PBEsol at r²SCAN's lattice gives Hf on Y's site next to interstitial O in cubic Y2O3 [Ia-3] (charge -2, C1 symmetry) an oxygen–hafnium bond distance in the defect center of 2.072 angstrom.